Calculations on an isolated TiO<sub>2</sub>(112) slab of 6 cation layers cleaved from bulk anatase (I41/amd) (1 HF(ads) per side per cell, cell area 29 Å²) with r²SCAN+rVV10 (remark: not checked against measurements) yield a mean bond length of F bound to 1 cation (at the surface) of 1.84 Å, a mean Bader charge of F bound to 1 cation (at the surface) of -0.69 e, a mean bond length of O bound to 2 cations (at the surface) of 1.83 Å, a mean Bader charge of O bound to 2 cations (at the surface) of -1.03 e, a mean bond length of O bound to 3 cations (at the surface) of 1.96 Å and a mean Bader charge of O bound to 3 cations (at the surface) of -1.15 e. Calculations on the reactant complex of the gas-phase oxidative addition MoHCp(CO)2 + NH3 → MoH2(NH2)Cp(CO)2 (spin multiplicity 1) with ωB97X-D3(BJ) yield a N-H distance (bond that the reaction breaks) of 1.01 Å, a N-H Mayer bond order (bond that the reaction breaks) of 0.97, a Mo-N distance (bond that the reaction forms) of 2.28 Å, a Mo-N Mayer bond order (bond that the reaction forms) of 0.40, a Mo-H distance (bond that the reaction forms) of 2.76 Å and a Mo-H Mayer bond order (bond that the reaction forms) of 0.00. With r²SCAN+rVV10, we obtain for ZrO<sub>2</sub> with the monoclinic P21/c structure and dual cation substitution by Sc (9.38%) and V (9.38%) (cell and ions relaxed to zero stress, single Zr<sub>26</sub>Sc<sub>3</sub>V<sub>3</sub>O<sub>64</sub> SQS cell) (remark: not checked against measurements) a mean optical permittivity of 5.13. With r²SCAN, we obtain for interstitial H next to interstitial N in wurtzite GaN in P63mc (in its lowest form at each charge) (remark: not checked against measurements) a lowest principal value of the elastic dipole (positive if it expands the crystal) (charge +1, Fermi level at the valence band top) of 13.7 eV, a middle principal value of the elastic dipole (positive if it expands the crystal) (charge +1, Fermi level at the valence band top) of 14.4 eV and a highest principal value of the elastic dipole (positive if it expands the crystal) (charge +1, Fermi level at the valence band top) of 25.0 eV. Calculations on the reaction Hf(HCOO)3* + Cl* + HCOOH(g) → Hf(HCOO)4* + HCl(g) at a top Hf atom (originally bonded to 4 O and 3 Cl) on surface-chlorinated monoclinic HfO<sub>2</sub>(-111) (Cl coverage: 9.2 atoms/nm²) (simulation cell with a 1.31 nm² cross-section parallel to the surface) with ωB97M-V//r²SCAN+rVV10 (remark: not checked against measurements; includes the strain of a crowded layer; may include a rearrangement of the surface) yield a reaction energy of the ligand's uptake of -0.92 eV. With r²SCAN, we obtain for Pt<sub>N</sub> in ZrN in Fm-3m, no. 225 (remark: not checked against measurements) a solution energy (against bulk Pt and N2) of 5.68 eV. Calculations on the gas-phase dissociative ionization e⁻ + IrCl(NH2) → Ir(NH2)⁺ + Cl + 2 e⁻ with B2GP-PLYP-D3(BJ)//ωB97X-D3(BJ) (remark: not checked against measurements; a ground state's spin is unsure; spin-contaminated) yield a thermochemical threshold energy at 0 K of 11.86 eV. Calculations on 1,3-diisopropylimidazol-2-ylidene adsorbed on methylated a-SiO<sub>2</sub> slab modeling SiOCH, bearing 2.8 Si-CH<sub>3</sub> groups and 1.4 OH groups per nm² (cell footprint 1.45 nm²) with transition-state theory on rev-vdW-DF2//r²SCAN+rVV10 (remark: not checked against measurements; one patch of a glass that a learned potential made; the slab may have a lower form) yield a Arrhenius activation energy of molecular desorption (250 °C) of 0.72 eV, a log10 of the rate constant of molecular desorption in s⁻¹ (150 °C) of 10.0, a log10 of the rate constant of molecular desorption in s⁻¹ (250 °C) of 11.7 and a log10 of the rate constant of molecular desorption in s⁻¹ (350 °C) of 12.8. With r²SCAN-D4//PBE0-D3(BJ), we obtain for the gas-phase reaction Ca(nacnac)2 → Ca(nacnac) + nacnac (nacnac: N,N'-dimethyl-2,4-pentanediiminato) (remark: not checked against measurements) a bond dissociation enthalpy at 298 K of 406.2 kJ/mol. Calculations on the IrF<sub>6</sub>/CH<sub>3</sub>CH(CH<sub>3</sub>)OH thermal ALD process for Ir on Ir(111) (doses: 10 Pa for 2 s then 100 Pa for 10 s, with 5 s purges) with a mean-field microkinetic model on r²SCAN+rVV10//rev-vdW-DF2 (worse than guessing on published processes) (remark: this model missed its lab check; no growth of Ir, with solid IrF3 favoured; that may be false, as this functional puts deposition too far uphill) yield a net Ir growth per cycle (100 °C) of 0.00 atoms/nm², a net Ir growth per cycle (200 °C) of 0.00 atoms/nm², a net Ir growth per cycle (300 °C) of 0.00 atoms/nm² and a net Ir growth per cycle (400 °C) of 0.00 atoms/nm². With HSE06 band edges on the r²SCAN+rVV10 line-up, we obtain for a shorted SrRuO<sub>3</sub>(001)/BaTiO<sub>3</sub>(001)/SrRuO<sub>3</sub>(001) MFM stack (tetragonal P4mm ferroelectric, RuO<sub>2</sub> electrode termination) (BaO-terminated film of 25 cation planes, cubic perovskite SrRuO<sub>3</sub> electrodes coherently strained to the film, sharp interfaces, monodomain) (remark: this method missed its lab check; sensitive to spin; a band edge is near the Fermi level in r2SCAN+rVV10, so carriers may spill into the film) an electron barrier (interface that the polarization points away from) of 1.53 eV, an electron barrier (interface that the polarization points toward) of 0.62 eV, a hole barrier (interface that the polarization points away from) of 1.79 eV and a hole barrier (interface that the polarization points toward) of 2.70 eV. With RPBE ΔSCF on r²SCAN+rVV10 geometries, we obtain for a C atom (bonded to 3 H and N; one of 4 alike) of gaseous bis(dimethylamino)dimethylsilane (SiMe2(NMe2)2) (free molecule) a core-level C 1s binding energy (from the vacuum level, calibrated to one measured line) of 290.93 eV and a core-level C 1s binding-energy shift (relative to C bonded to 4 H in gaseous CH4) of 0.09 eV.